DFT-PBE run on Ba2CaHf3O9 in Amm2, -1.2% strain applied along the [100] axis finished: electron effective mass = 0.58 mₑ
vdW-DF2 run on Zr2Nb3C2N3 in R3m, at p = 6 GPa finished: volume per atom = 12.1 Å3/atom
DFT (LDA) run on ZnZrI6 in R3, shear strain of +3% between the [11-20] and [1-100] directions finished: calculated minimum direct energy gap = 1.307 eV
RPBE run on TiCo6Pb3Si3 in P3m1 finished: calculated E_gap = 0.00 eV
DFT-PBEsol run on InAl2Bi3 in P3m1 (remark: doubtful) finished: elastic stiffness c13 = 24.03 GPa, elastic stiffness c33 = 74.48 GPa, elastic stiffness c44 = 17.01 GPa
PET-OMat-S (machine-learned potential) run on HfTaNb2N4 in C2/m (remark: without LO-TO splitting) finished: highest phonon wavenumber at q = 0 (without LO–TO splitting) = 594 1/cm
DFT-r2SCAN run on YAl2Si2 in P-3m1 (remark: without LO-TO splitting) finished: highest phonon wavenumber at q = 0 (without LO–TO splitting) = 382 1/cm
DFT (LDA) run on Au3TaS2Te2 in Cmm2 finished: hole effective mass (harmonic mean over directions) = 0.291 mₑ, Voigt–Reuss–Hill shear modulus = 21.00 GPa, VRH Young's modulus = 54.00 GPa, Hill-averaged Poisson ratio = 0.285, polycrystalline longitudinal sound velocity = 2.856 km s⁻¹
PET-OMat-S (machine-learned potential) run on TiTaSi4 in F222, +2% biaxial strain in the (010) plane finished: strain energy per atom = 14.55 meV atom⁻¹, ⟨σ∥⟩ (tension positive) = 7.732 GPa
PBE+U run on pyroxene CaMnGe2O6 finished: ΔHf = -2.45 eV atom⁻¹
DFT-HSE06 run on LiAgCSe3 in Cc finished: calculated minimum direct energy gap = 2.090 eV
r²SCAN+D3(BJ) run on B2NP in Cmm2, at p = 3 GPa finished: distance from B to its farthest first-shell neighbor = 1.543 angstrom, dilatation ΔV/V = -7.927 %
DFT-PBE run on hcp platinum (remark: without LO-TO splitting) finished: highest phonon wavenumber at q = 0 (without LO–TO splitting) = 175 1/cm
PBEsol0 run on CdMnSe2 in Cm finished: calculated E_gap = 2.88 eV
DFT (LDA) run on hexagonal hafnium diboride, under biaxial strain of +2.4% in the (0001) plane, other dimensions fixed (remark: without LO-TO splitting) finished: highest phonon wavenumber at q = 0 (without LO–TO splitting) = 758 1/cm
DFT-PBE run on Na9Sn4 in Cmcm finished: DOS near EF (about ±0.4 eV) = 0.284 states/eV per atom
DFT (LDA) run on half-Heusler ScNiSb finished: volume per atom = 17.7 Å3/atom
DFT-PBEsol run on Co4Cu in Cm, -2% strain applied along the [100] axis finished: magnetic moment per atom = 1.24 μ_B/atom
DFT-PBEsol run on Ni2AsBi in P-6m2, -0.75% biaxial strain parallel to (0001) finished: calculated E_gap = 0.00 eV
rev-vdW-DF2 run on HfZrN2 in P4/mmm finished: ΔHf = -2.07 eV atom⁻¹
DFT-r2SCAN run on Ru2PtAg in P3m1, at 4 GPa finished: unit-cell parameter a = 2.734 angstrom, c = 27.09 angstrom, ρ = 14.35 g/cm^3, nearest-neighbor distance averaged over all atoms = 2.658 angstrom, minimum first-shell distance around Ag = 2.734 angstrom, distance from Ag to its farthest first-shell neighbor = 2.890 angstrom
PET-OMat-S (machine-learned potential) run on Ca3LaGe8 in P-4m2 finished: volume per atom = 24.1 Å3/atom
DFT (LDA) run on Si3C5, 2D form (remark: doubtful) finished: electron affinity (EA) = 4.46 eV
MACE-MPA-0 (machine-learned potential) run on K2TaSbO6 in Fm-3m finished: polycrystalline longitudinal sound velocity = 7.020 km s⁻¹, shear sound speed (polycrystalline) = 4.274 km s⁻¹, elastic-constant Debye temperature TD = 597.3 K